When a Zn atom (bonded to 4 O; 2.47 Å from the defect) at an O vacancy holding two H (charge +2; as one H on metal and a hydroxyl; the missing O was bonded to 2 In and 1 Ga; nearest metals Ga at 1.7 Å, In at 2.0 Å, In at 2.3 Å, In at 3.6 Å and Zn at 4.6 Å) in a-InGaZnO4 at a low density of 4.75 g/cm³ is calculated with HSE06 on r²SCAN geometries (remark: such values missed their lab check; a learned potential made the glass), the quadrupole coupling C_Q of ⁶⁷Zn is 29.6 MHz.

When a Zn atom (bonded to 4 O at 1.93 to 2.00 Å) in amorphous In-Ga-Zn-O (In:Ga:Zn = 1:1:4) (pristine structure from quench run 2) is calculated with r²SCAN with semicore states (remark: such values missed their lab check; a learned potential made the glass), the quadrupole coupling C_Q of ⁶⁷Zn is 7.0 MHz.

We ran r2SCAN meta-GGA on a Zn atom (bonded to 4 O; 3.38 Å from the defect) at an O vacancy (charge 0; the missing O was bonded to 2 In and 1 Zn; nearest metals Zn at 1.6 Å, In at 1.9 Å, In at 2.3 Å, Zn at 2.7 Å and Zn at 3.1 Å) in In-Zn-O in the amorphous phase (In:Zn at. ratio 1:3) (remark: such values missed their lab check; a learned potential made the glass; it may ionize in a larger cell) and found that its quadrupole coupling C_Q of ⁶⁷Zn is 45.8 MHz and its field-gradient asymmetry η is 0.29.

When a Zn atom (bonded to 3 O; to 5 O without the defect; 2.46 Å from the defect) at an O vacancy (charge 0; the missing O was bonded to 1 In, 2 Ga and 1 Zn; nearest metals In at 1.4 Å, Ga at 1.8 Å, Zn at 2.5 Å, Ga at 2.5 Å and Ga at 3.5 Å) in amorphous In-Ga-Zn-O (In:Ga:Zn = 1:2:1) is calculated with r2SCAN meta-GGA (remark: such values missed their lab check; a learned potential made the glass), the quadrupole coupling C_Q of ⁶⁷Zn is 44.8 MHz and the field-gradient asymmetry η is 0.60.

When a Zn atom (bonded to 4 O; 3.96 Å from the defect) at an O vacancy (charge 0; the missing O was bonded to 3 Ga; nearest metals Ga at 1.4 Å, Ga at 1.7 Å, Ga at 1.9 Å, Zn at 3.5 Å and Zn at 3.5 Å) in amorphous In-Ga-Zn oxide (In:Ga:Zn = 1:3:2) is calculated with HSE06 on r²SCAN geometries (remark: such values missed their lab check; a learned potential made the glass), the quadrupole coupling C_Q of ⁶⁷Zn is -12.3 MHz.

When a Zn atom (bonded to 4 O; 3.80 Å from the defect) at an O vacancy (charge +2; the missing O was bonded to 3 In; nearest metals In at 2.2 Å, In at 2.5 Å, Ga at 2.7 Å, Zn at 2.7 Å and Zn at 2.8 Å) in amorphous In-Ga-Zn oxide (In:Ga:Zn = 2:1:1) is calculated with r2SCAN meta-GGA (remark: such values missed their lab check; a learned potential made the glass; includes a lasting rearrangement of the glass), the quadrupole coupling C_Q of ⁶⁷Zn is 18.8 MHz and the field-gradient asymmetry η is 0.81.

We ran r2SCAN meta-GGA on a Zn atom (neighbours O at 1.91, 1.99, 2.00 and 2.03 Å; nearest metal Zn at 2.76 Å; 2.0 Å from the defect) at an O vacancy (charge +2; the missing O was bonded to 2 In, 1 Ga and 1 Zn; nearest metals Zn at 2.0 Å, In at 2.3 Å, In at 2.4 Å, Ga at 2.5 Å and Ga at 2.7 Å) in amorphous In-Ga-Zn-O (In:Ga:Zn = 4:2:3) (remark: such values missed their lab check; a learned potential made the glass) and found that its quadrupole coupling C_Q of ⁶⁷Zn is 36.4 MHz and its field-gradient asymmetry η is 0.39.

We ran HSE06 on r²SCAN geometries on a Zn atom (bonded to 4 O; 3.53 Å from the defect) at an O vacancy holding one H (charge -1; as H on metal; the missing O was bonded to 4 Zn; nearest metals Zn at 1.7 Å, Zn at 2.1 Å, Zn at 2.2 Å, Zn at 2.7 Å and Ga at 3.1 Å) in amorphous Ga-Zn oxide (Ga:Zn = 1:5) (remark: such values missed their lab check; a learned potential made the glass; it may ionize in a larger cell; metals trap two of the electrons, and in HSE06 such forms are almost never as stable as charge +1) and found that its quadrupole coupling C_Q of ⁶⁷Zn is -22.0 MHz.

When a Zn atom (bonded to 4 O; 3.83 Å from the defect) at an O vacancy holding one H (charge +1; as H on metal; the missing O was bonded to 3 Ga; nearest metals Ga at 1.7 Å, Ga at 2.0 Å, Ga at 2.7 Å, Zn at 3.2 Å and Zn at 3.2 Å) in Ga-Zn-O in the amorphous phase (Ga:Zn at. ratio 1:1) is calculated with LAK on r²SCAN geometries (remark: such values missed their lab check; a learned potential made the glass), the quadrupole coupling C_Q of ⁶⁷Zn is -25.0 MHz.

When a Zn atom (bonded to 4 O; 3.89 Å from the defect) at an O vacancy (charge +2; the missing O was bonded to 4 Zn; nearest metals Zn at 1.9 Å, Zn at 2.0 Å, Zn at 2.1 Å, Zn at 2.5 Å and Zn at 2.9 Å) in In-Zn-O in the amorphous phase (In:Zn at. ratio 1:5) is calculated with LAK on r²SCAN geometries (remark: such values missed their lab check; a learned potential made the glass), the quadrupole coupling C_Q of ⁶⁷Zn is 22.9 MHz.

When a Zn atom (bonded to 4 O; 2.91 Å from the defect) at interstitial H (charge +1; as a hydroxyl; nearest metals In at 2.6 Å, Zn at 2.7 Å, In at 2.7 Å, Ga at 2.7 Å and In at 2.8 Å) in amorphous In-Ga-Zn-O (In:Ga:Zn = 3:1:1) is calculated with r2SCAN meta-GGA (remark: such values missed their lab check; a learned potential made the glass; the sign means little, as η is near 1), the quadrupole coupling C_Q of ⁶⁷Zn is 15.8 MHz and the field-gradient asymmetry η is 0.99.

We ran r²SCAN with semicore states on a Zn atom (bonded to 4 O at 1.88 to 2.12 Å) in amorphous In-Ga-Zn-O (In:Ga:Zn = 1:3:6) (pristine structure from quench run 2) (remark: such values missed their lab check; a learned potential made the glass; the sign means little, as η is near 1) and found that its quadrupole coupling C_Q of ⁶⁷Zn is 28.3 MHz.